First-principles data

DFT (r2SCAN) gives the (100) face of Ca₂Pb (dicalcium plumbide) (space group Pnma, orthorhombic) (thickness t = 14.7 Å) (remark: doubtful: it includes the strain energy of another functional's geometry) a surface formation energy of 0.6 J m-2.

DFT (r2SCAN) predicts that the (110) face of YSc₂Pd₃ intermetallic (space group P4/mmm, tetragonal) (thickness t = 4.7 Å) has a calculated energy band gap of 0.0 eV.

DFT (r2SCAN) gives InAl₅ intermetallic (space group P2/m, monoclinic) a reflectivity R(λ = 589 nm) of 91.39 %, an index of refraction n for 589 nm light of 1.262, a k (589 nm) of 7.314, an index of refraction n for 193 nm light of 0.108 and a k (193 nm) of 2.266.

hybrid DFT (HSE06) predicts that a neutral Se_Te center (site 4 of 5) in SeTe₅Zn₆ (space group Cm, monoclinic) (periodic cell with 36 atoms) has a calculated max. energy gap near EF of 1.803 eV and a calculated E_LUMO − E_HOMO of 1.803 eV.

EV93 predicts that Cs₂H₆Si (112̄0) (space group P3̄m1, trigonal) (thickness t = 8.6 Å) has a calculated minimum direct band gap of 1.658 eV.

AM05 gives barium oxide (Ba₄O₃) (space group P4̄3m, cubic) (remark: doubtful: the gap is so narrow that the bands may be inverted) an electron effective mass of 0.27 mₑ.

hybrid DFT (HSE06) predicts that Hf4NiAl (space group P4/mcc) has an electronic DOS in a window of about ±0.4 eV centered on the Fermi energy of 0.884 states/eV per atom.

hybrid DFT (HSE06) gives lutetium silver telluride (LuAgTe₂) (space group P3̄m1, trigonal) an a-axis lattice constant of 4.309 angstrom, a length of lattice vector c of 7.024 angstrom, a calculated density of 7.911 g/cm^3, a mean nearest-neighbour (NN) spacing of 3.043 angstrom and a shortest nearest-neighbor distance of 3.041 angstrom. As measured, LuAgTe2 (trigonal, CuScS2 type, P3m1) has a density of 8.06 g/cm³ (X-ray).

rVV10 predicts that aluminum selenide (Al₂Se₅) (space group C2/m, monoclinic) has a lowest ω_opt(Γ) (< 0 if imaginary) of 18.42 cm⁻¹.

LAK gives Cs6RbKAu4P4 (space group Cm) (remark: doubtful: it includes the strain energy of another functional's geometry) a ΔHf of -0.6 eV per atom.

r2SCAN+D3(BJ)-ATM predicts that a Sb_Se center (site 2 of 10) in a sheet of hafnium zirconium titanium selenide (Hf₃ZrTiSe₁₀) (on 1 of 20 sublattice sites) (remark: doubtful) has an E_vac − EF of 5.6 eV.

hybrid DFT (HSE06) gives a sheet of Sn2Te3 (space group R-3m) (1 layer) (remark: doubtful) an electronic DOS in a window of about ±0.2 eV centered on the Fermi energy of 0.412 states/eV per atom.

hybrid DFT (HSE06) predicts that barium calcium telluride (BaCa₄Te₅) (space group C2/m, monoclinic) has an a-axis lattice constant of 15.28 angstrom, a cell parameter along the b axis of 4.607 angstrom, a length of lattice vector c of 11.31 angstrom, a calculated density of 4.483 g/cm^3, a mean nearest-neighbour (NN) spacing of 3.196 angstrom and an angle between the a and c axes of the conventional cell of 119.5 degrees.

MS-B86bl predicts that the (001) surface of K2NiF4-type K2CoF4 (space group I4/mmm) (6.5 Å film) has an electronic DOS in a window of about ±0.2 eV centered on the Fermi energy of 0.577 states/eV per atom, a spin polarization P close to the Fermi level of -100 % and a largest on-site spin moment of 2.730 μB.

hybrid DFT (HSE06) predicts that a thin film exposing the (110) face of Hf₂NbGa intermetallic (around 7 Å in thickness) has an electronic DOS in a window of about ±0.2 eV centered on the Fermi energy of 0.785 states/eV per atom.

r2SCAN+D4 predicts that the (110) face of SrAg₃Ga₂ intermetallic (space group C2/m, monoclinic) (thickness t = 4.1 Å) has an electronic DOS in a window of about ±0.2 eV centered on the Fermi energy of 0.559 states/eV per atom.

optPBE-vdW predicts that AsMnO₈Y₂ (space group I4̄m2, tetragonal) has a net spin moment of 0.2 μ_B/atom.

r2SCAN+SOC predicts that a Cu_Ga center (6-fold site) in calcium gallium oxide (Ca₂Ga₂O₅) (space group Ima2, orthorhombic) (on 1 of 8 sublattice sites) has a substitutional energy of 3.9 eV.

hybrid DFT (HSE06) predicts that CHfN₂Nb₂ (100) (space group I4mm, tetragonal) (thickness t = 9.4 Å) has an E_vac − EF of 3.4 eV.

DFT (r2SCAN) predicts that a Ta_Ca center (10-fold site) in Ca₃OSi (space group Imma, orthorhombic) (on 1 of 18 sublattice sites) has a substitutional energy of 3.7 eV.

r2SCAN+SOC predicts that Ca₂Ga₄GeLaSi₃Y (space group Cm, monoclinic) has an electronic DOS in a window of about ±0.4 eV centered on the Fermi energy of 0.336 states/eV per atom.

DFT (r2SCAN) predicts that a (10-10) film of KCoCl3 (about 12 Å thick (on the ordered crystal's own axes)) has a conduction band minimum below the vacuum level of 4.0 eV.

TASK predicts that Co₂Al₅ intermetallic (space group P6₃/mmc, hexagonal) (remark: doubtful: the average over energy may be far from the value at the Fermi level itself, and can even change the other way) has an electronic DOS in a window of about ±0.4 eV centered on the Fermi energy of 0.229 states/eV per atom.

DFT-PBEsol predicts that ytterbium silicide (Yb₃Si₅) (space group P31m, trigonal) has an electronic DOS in a window of about ±0.4 eV centered on the Fermi energy of 3.203 states/eV per atom.